DFT results

Crystal & Space group & Case & Functional & E$_{surf}$ [J m⁻²] \\
\hline
Fe$_{8}$Al & #139 & (310) slab & r²SCAN & 2.38 \\